First-principles data

Pt2AgZn (P4/mmm)
functional: PBEsol
remark: doubtful
Fermi velocity averaged over the Fermi surface: 9.202 10⁵ m/s